Calculated properties

An O atom (bonded to 1 In, 2 Ga and 1 Zn; 2.93 Å from the defect) at an O vacancy (charge 0; the missing O was bonded to 1 In, 1 Ga and 1 Zn; nearest metals Zn at 1.7 Å, Ga at 1.7 Å, In at 2.5 Å, Ga at 2.6 Å and In at 2.9 Å) in InGaZnO₄ in the amorphous phase was studied in LAK on r²SCAN geometries (remark: such values missed their lab check; a learned potential made the glass; includes a lasting rearrangement of the glass; the sign means little, as η is near 1), where its quadrupole coupling C_Q of ¹⁷O equals 2.09 MHz.